one HF molecule on freestanding N-doped porous graphene (pore of one missing six-atom ring, 6 substitutional N atoms at the rim) by HSE06-D3(BJ) on r²SCAN+rVV10 geometries (remark: r2SCAN+rVV10 missed its lab check on the few such cases measured; partly strain, at r2SCAN+rVV10's lattice constant) => barrier to pass through the sheet from its physisorption well 0.41 eV